Simulation summary

At the DFT-LDA level, MoReTe4 (space group P-6m2) (at 2 GPa) shows a density of states within about 0.2 eV of the Fermi level of 0.640 states/eV per atom.

According to SCAN, InAlPI (space group P4mm) has a density of states within about 0.2 eV of the Fermi level of 0.341 states/eV per atom and a mean Fermi velocity of 5.876 10⁵ m/s.